{"formula": "α-cristobalite SiO2(101) slab with 4.9 single Si–OH groups per square nanometer of surface", "case": "reaction O-InEt2* + NH3 → O-InEt(NH2)* + C2H6 (co-reactant's ligand exchange; following O-H* + InEt3 → O-InEt2* + C2H6; the grafted In is bonded to one O and one OH of the surface), 1.63 nm² cell", "xc": "transition-state theory on HSE06-D3(BJ)//r²SCAN+rVV10 with a CCSD(T) cluster correction", "remark": "r2SCAN+rVV10 missed its lab check on barriers; a lower path may exist", "base-10 logarithm of the forward reaction rate (s⁻¹ per vacant site) for the gaseous reactant at 1 Torr and 100 °C": -4.2, "base-10 logarithm of the forward reaction rate (s⁻¹ per vacant site) for the gaseous reactant at 1 Torr and 200 °C": -2.7, "base-10 logarithm of the forward reaction rate (s⁻¹ per vacant site) for the gaseous reactant at 1 Torr and 300 °C": -1.8, "base-10 logarithm of the forward reaction rate (s⁻¹ per vacant site) for the gaseous reactant at 1 Torr and 400 °C": -1.0, "log10 k for the surface reaction of the adsorbed reactant (k in s⁻¹, 100 °C)": -3.8, "log10 k for the surface reaction of the adsorbed reactant (k in s⁻¹, 200 °C)": -0.2}